Within LAK on r2SCAN geometries, a Ga atom (bonded to 5 O; 3.84 Å from the defect) at interstitial H (charge +1; as a hydroxyl; nearest metals Ga at 2.4 Å, Ga at 2.4 Å, Ga at 2.8 Å, Ga at 3.0 Å and Ga at 3.3 Å) in Ga<sub>2</sub>O<sub>3</sub> in the amorphous phase (remark: such values missed their lab check; a learned potential made the glass) is found to have a ⁷¹Ga quadrupolar coupling constant C_Q of -26.8 MHz.

Within r²SCAN, O_i at the B-terminated core of the 90° Shockley partial in cubic boron arsenide (space group F-43m) (Burgers vector 1/6⟨112⟩, line along ⟨110⟩, glide plane (111), core structure: glide set, with the double-period reconstruction, one defect per 13.5 Å of line) (remark: this method missed its lab check in Si; the clean dislocation would itself be charged) is found to have a dislocation binding energy of the defect with charge 0, positive if attractive of 2.34 eV.

Ta-for-Ti substitution at the (131) twin interface in TiSi<sub>2</sub> with the C54 structure (1 solute atom per 0.73 nm², axes chosen with a < b < c) was studied in RPBE (remark: not checked against measurements), where its change in Griffith work of interfacial separation per solute atom (Rice-Wang, negative if embrittling), solute at the energetically preferred site on either fracture surface equals -0.03 eV.

Within r²SCAN, Ga-site Sb in zinc-blende gallium(III) arsenide (net magnetization 1 μB (q = +1), 0 μB (q = 0)) (remark: such values missed their lab check) is found to have a relaxation energy in charge state +1, from the equilibrium geometry of charge state 0 of 0.13 eV, a Huang–Rhys factor for lattice relaxation after the charge-state change 0 → +1, evaluated in charge state +1 of 11, an accepting-mode phonon energy ħΩ for charge state +1, along the +1/0 configuration coordinate of 11 meV, a relaxation energy in charge state 0, from the equilibrium geometry of charge state +1 of 0.11 eV, a Huang–Rhys factor for lattice relaxation after the charge-state change +1 → 0, evaluated in charge state 0 of 9.1 and an accepting-mode phonon energy ħΩ for charge state 0, along the +1/0 configuration coordinate of 11 meV.

Within r2SCAN+rVV10, the reaction P-O + HCl → P-Cl + H-O of one molecule with one P-O bond in borophosphosilicate glass with three B and two P to 14 Si (modelled as Si28B6P4O75) (at one 1.58 Å bond picked for a low product, with the attacked P bonded to 4 O, and the leaving O to 1 P and 1 Si at an angle of 122° to the bond) (remark: the glass is a bond-switching model; other bonds change too; the molecule splits at another bond first) is found to have a ZPVE contribution to the reaction energy ΔE<sub>r</sub> (w.r.t. the gas-phase reactant and guest-free glass) of 0.15 eV.

Within LAK on r2SCAN geometries, an O atom (bonded to 2 Ga and 1 Zn; 3.24 Å from the defect) at an O vacancy with one H 3.5 Å away (charge -1; as H on metal; the missing O was bonded to 1 In and 2 Ga; the metals nearest to the vacant site are In at 1.5 Å, Ga at 1.7 Å, In at 2.6 Å, Ga at 2.9 Å and Ga at 3.2 Å) in amorphous oxide with a metal composition of In:Ga:Zn = 1:2:1 (remark: such values missed their lab check; a learned potential made the glass; metals trap two of the electrons, and in HSE06 such forms are almost never as stable as charge +1) is found to have a ¹⁷O NMR quadrupolar coupling parameter C_Q of 3.63 MHz.

atomic H adsorbed on Rh(211) precovered with 10.1 H per nm² (1.78 nm² cell) was studied in rev-vdW-DF2, where its shortest H-Rh distance (adsorbate H, surface Rh) equals 1.76 Å.

Within LAK on r2SCAN geometries, an O atom (bonded to 4 In; 2.91 Å from the defect) at interstitial H (charge -1; as a hydroxyl; nearest metals In at 2.6 Å, In at 2.7 Å, In at 2.7 Å, In at 2.9 Å and In at 2.9 Å) in In<sub>2</sub>O<sub>3</sub> in the amorphous phase (remark: such values missed their lab check; a learned potential made the glass; metals trap two of the electrons, and in HSE06 such forms are almost never as stable as charge +1; includes a lasting rearrangement of the glass) is found to have a ¹⁷O NMR quadrupolar coupling parameter C_Q of -3.00 MHz.